formula, symmetry, case, functional, remark, result
BaO8V3, "P2_1/m, #11", "O-site N (N_O) (site 3 of 6), substituted fraction x = 1/32", r2SCAN, -, total spin moment per cell 3 μB; highest spin magnetic moment among all atomic sites 0.588 μB
AtBa2FO, "C2/m, #12", "Ba-site La (La_Ba) (5-fold site), substituted fraction x = 1/12", PBEsol, "doubtful: the k-mesh, or the interpolation on it, may be too coarse", total spin moment per cell 0.926 μB
Heusler Co2GaMn, -, "Mn-site Cd (Cd_Mn), substituted fraction x = 1/8", r2SCAN, doubtful, total spin moment per cell 34.61 μB
Pt3S8V, "P-3m1, #164", "Pt-site Bi (Bi_Pt) (site 1 of 2), substituted fraction x = 1/9", SOGGA, doubtful, total spin moment per cell 3.381 μB
Cd2MnO6Sb, "C2/m, #12", "Cd-site Cu (Cu_Cd), substituted fraction x = 1/8", AM05, not the ground state, total spin moment per cell 15 μB; highest spin magnetic moment among all atomic sites 3.593 μB
aluminium antimonide (AlSb), -, "Al-site Ni (Ni_Al), substituted fraction x = 1/27", r2SCAN, "doubtful: the moment doesn't fit the electron count, so bands are partly filled on this k-mesh", total spin moment per cell 1.25 μB; highest spin magnetic moment among all atomic sites 0.723 μB
Al5Ca4NiO13, "P-42c, #112", middle pair, r2SCAN+rVV10, -, total spin moment per cell 6 μB; highest spin magnetic moment among all atomic sites 1.974 μB
BaCl6InLi, "P312, #149", "neutral H at an interstitial site (H_i), supercell of 27 atoms", r2SCAN+D3(BJ)-ATM, -, total spin moment per cell 1 μB; highest spin magnetic moment among all atomic sites 0.346 μB
SiO2, P1, "Au substituting for Si (site 2 of 4), 1 in 8", PBEsol, -, total spin moment per cell 1.001 μB; highest spin magnetic moment among all atomic sites 0.432 μB; median optical transition energy E_med 9.365 eV
Co2FeNPd, "P2/m, #10", "N-site As (As_N), substituted fraction x = 1/6", HSE06, -, total spin moment per cell 42.33 μB; highest spin magnetic moment among all atomic sites 3.238 μB
Al4As6Ga3Sb, "Imm2, #44", "neutral Ga vacancy (V_Ga) (site 2 of 3), supercell of 28 atoms", r2SCAN, "doubtful: the moment doesn't fit the electron count, so bands are partly filled on this k-mesh", total spin moment per cell 0.777 μB; highest spin magnetic moment among all atomic sites 0.137 μB
ClH2LuO2, "P2_1/m, #11", "neutral Cl vacancy (V_Cl), supercell of 24 atoms", r2SCAN, -, total spin moment per cell 1 μB; highest spin magnetic moment among all atomic sites 0.055 μB
rhombohedral lithium metaniobate, "R3c, #161", "Li-site Si (Si_Li), doped with 25% silicon", r2SCAN, -, total spin moment per cell 3 μB
K2NiF4-type calcium orthosilicate, "I4/mmm, #139", "Si-site vanadium, substituted fraction x = 1/9", AM05, -, total spin moment per cell 1 μB; highest spin magnetic moment among all atomic sites 0.875 μB
OSeZn2, "I-42d, #122", "Se-site As (As_Se), substituted fraction x = 1/8", r2SCAN, -, total spin moment per cell 1 μB; highest spin magnetic moment among all atomic sites 0.271 μB
MnSb4Se7, "C2/m, #12", "neutral Sb vacancy (V_Sb) (6-fold site), supercell of 36 atoms", LDA, "not the ground state; doubtful: the moment doesn't fit the electron count, so bands are partly filled on this k-mesh", total spin moment per cell 12.51 μB; highest spin magnetic moment among all atomic sites 4.279 μB
In3AlP2As2, P3m1, "neutral As vacancy (next to 4 In), 32-atom cell", r2SCAN, "doubtful: the moment doesn't fit the electron count, so bands are partly filled on this k-mesh", total spin moment per cell 0.759 μB; highest spin magnetic moment among all atomic sites 0.088 μB
high-pressure clinoenstatite (MgSiO3), C2/c, "B substituting for Si, 1 in 8", PBEsol, -, total spin moment per cell 1 μB; highest spin magnetic moment among all atomic sites 0.441 μB
Ga2SSe2, Imm2, "neutral Ga vacancy, 45-atom cell", r2SCAN+D3(BJ)-ATM, -, total spin moment per cell 1 μB; highest spin magnetic moment among all atomic sites 0.368 μB
copper(I) tetracyanoborate (CuBC4N4), "P-43m, #215", "Cu-site Re (Re_Cu), substituted fraction x = 1/4", PBEsol+SOC, -, total spin moment per cell 2.097 μB; highest spin magnetic moment among all atomic sites 0.942 μB; maximum absolute local orbital moment 0.378 μB
Al2As6Ga3In, "P1, #1", "neutral As interstitial (As_i), supercell of 24 atoms", PBEsol, doubtful, total spin moment per cell 0.105 μB; highest spin magnetic moment among all atomic sites 0.021 μB
AuNa2Rb3Sb2, "R-3m, #166", "Sb-site Sn (Sn_Sb), substituted fraction x = 1/8", mBEEF, -, total spin moment per cell 1 μB; highest spin magnetic moment among all atomic sites 0.248 μB
Cd3HgMg2Te6, "P3m1, #156", "Hg-site In (In_Hg), substituted fraction x = 1/4", AM05, doubtful, total spin moment per cell 0.028 μB; highest spin magnetic moment among all atomic sites 0.005 μB
rutile GeO2, P42/mnm, "V substituting for Ge, 1 in 8", PBEsol, -, total spin moment per cell 1 μB; highest spin magnetic moment among all atomic sites 0.820 μB